m-ZrO$_{2}$, defect pair of O-site C and Zr-site Sr, charge -1, spin 1/2, on the O site with 3 Zr at a mean 2.09 Å, about C1 symmetry, nucleus: Zr with 7 O at 2.05 to 2.27 Å, 3.13 Å from the atom with the most spin by r2SCAN on HSE06 geometries (remark: the isotropic part is numerically unsure by about 3 MHz; the isotropic part lacks core polarization; in a test radical the isotropic part was over 25% off the all-electron value) => isotropic hyperfine parameter a for zirconium-91 -14.3 MHz
HfZrO$_{4}$ in #7, defect pair of Hf-site Sc and Hf-site Ta, polar orthorhombic phase, Hf and Zr in alternate (001) planes, charge -1, spin 1/2, about C1 symmetry, nucleus: Zr with 7 O at 2.04 to 2.26 Å, 3.44 Å from the atom with the most spin by HSE (remark: hardly checked against measurements for such a metal; the isotropic part is numerically unsure by about 3 MHz; the isotropic part lacks core polarization) => isotropic hyperfine parameter a for zirconium-91 -8.85 MHz
zircon (ZrSiO$_{4}$), defect pair of Si-site P and an O vacancy defect, charge 0, spin 1/2, about Cs symmetry, nucleus: Zr with 7 O at 2.15 to 2.29 Å, with the most spin by HSE (remark: hardly checked against measurements for such a metal; much of the isotropic part may be the PAW potential's error; the isotropic part is numerically unsure by about 3 MHz; the orbital term is left out, and may be large; the isotropic part lacks core polarization) => isotropic hyperfine parameter a for zirconium-91 39.5 MHz